{"compound": "ZnWN2", "space_group": "P63/mmc, no. 194", "method": "HSE06 with spin-orbit coupling where it matters, at 300 K", "m*_DOS,e (HSE06) [mₑ]": 1.53}